Calculated properties

formula, system, method, remark, ⁶⁷Zn quadrupolar coupling constant C_Q [MHz]
InGaZnO4 in a low-density amorphous state at 5.24 g/cm³, "Zn atom (bonded to 4 O at 1.88 to 2.10 Å), quenched structure 8, no defects", HSE06 on r²SCAN geometries, such values missed their lab check; a learned potential made the glass, 27.2